{"compound": "bare RuAl(110) surface", "system": "surface Ru atom (bonded to 6 Al and 4 Ru, and to Cl and Al of the adsorbate; 0.1 Å above the adsorbate-free surface's top heavy atom) beside reacted AlMeCl2 (split into CH3AlCl (on Ru) and Cl (on Al and Ru)), adsorbate coverage of 1.00 per nm²", "method": "PBEsol ΔSCF on r2SCAN+rVV10 geometries", "remark": "its lab check passed, but had no case like this; its calibration, in a metal, may not carry over; other products may be lower", "core-level Ru 3d5/2 binding energy (from the Fermi level, calibrated to one measured line) [eV]": 278.82}